DFT results

## m-hafnium oxide, point defect Mo_i, charge +1, spin 1/2, about C1 symmetry, nucleus: O with 3 Hf at 2.03 to 2.12 Å, 2.93 Å from the atom with the most spin
PBEsol on HSE06 geometries results
¹⁷O hyperfine coupling (A_xx + A_yy + A_zz)/3: -17.2 MHz
electron–nuclear dipolar coupling constant T for ¹⁷O (A∥ = A_iso + 2T): -3.99 MHz
¹⁷O nuclear quadrupole coupling e²Qq/h: 0.76 MHz
net spin within the atom's Voronoi cell: 0.036 electrons